Task: estimate the r2SCAN+rVV10 result for a neutral Fr antisite on the Rb site in FrRb2Ag3Sb2 [No. 166] (32-atom cell, μ_i = μ_i(pure element)).
Answer: ΔE_f 0.17 eV

Task: estimate the r2SCAN result for Sn3SiGe4 [Pmm2].
Answer: D(E) averaged from about 0.4 eV below to about 0.4 eV above E_F 0.070 states/eV per atom

Q: What does PET-MAD-S 1.6 (machine-learned potential) give for WMo6 [I4/mmm] (remark: without LO-TO splitting)?
A: The highest optical phonon frequency at Γ is 230 cm⁻¹.

Task: estimate the r2SCAN+SOC result for a two-dimensional crystal of GeSbTe3.
Answer: D(E) averaged from about 0.4 eV below to about 0.4 eV above E_F 0.479 states/eV per atom